Simulation summary

Crystal & Case & Functional & Remark & Result \\
\hline
baddeleyite-type hafnium oxide & N replacing O (NO), O(3-fold) site, +4 charge state, 1 unpaired spin(s), N relaxed away, forming an interstitial–vacancy-pair-like geometry & GGA-PBEsol & - & nitrogen–oxygen separation for the 4th closest O in the combined coordination environment of N and its unrelaxed site 2.79 Å; N–O stretching force constant for the 4th nearest O among the neighbors of N and of its initial site 1.0 eV/Å²; nitrogen–oxygen separation for the 5th closest O in the combined coordination environment of N and its unrelaxed site 2.83 Å; N–O stretching force constant for the 5th nearest O among the neighbors of N and of its initial site 0.2 eV/Å² \\
orthorhombic antimony selenide & As in an interstitial position (As$_\text{i}$) & r²SCAN+rVV10 with HSE06 band edges & a lower state may be missing; a further charge may be stable & q$_{max}$ (stable charge states) 3 e \\
CH$_3$CH(CH$_2$)CH$_3$ transfer from adsorbed Al(CH$_3$CH(CH$_2$)CH$_3$)3 to the Al/Ru-terminated RuAl(110) surface to leave adsorbed Al(CH$_3$CH(CH$_2$)CH$_3$)2 & - & harmonic transition-state theory on RPBE//rev-vdW-DF2 & - & log10 of the forward rate constant in s⁻¹ at 200 °C 13.0; log10 of the forward rate constant in s⁻¹ at 300 °C 13.1; log10 of the forward rate constant in s⁻¹ at 400 °C 13.1; lg(k$_{rev}$/s⁻¹) at 300 °C, site-normalised, unit coverages 8.2; reactive sticking coefficient at 300 °C (log10) -5.3 \\
non-crystalline Ga-Zn oxide of metal composition Ga:Zn = 1:1 & Zn atom (bonded to 4 O; 3.03 Å from the defect) at interstitial H (charge -1; as a hydroxyl; nearest metals Zn at 2.4 Å, Zn at 2.5 Å, Ga at 2.6 Å, Ga at 2.8 Å and Zn at 3.0 Å) & r²SCAN & such values missed their lab check; a learned potential made the glass; metals trap two of the electrons; includes a lasting rearrangement of the glass & ⁶⁷Zn C_Q 27.9 MHz; EFG asymmetry parameter η 0.75 \\